## Ti4Al3Ru [Im-3m]
DFT (PBEsol) results
magnetic moment: 0.17 μB/atom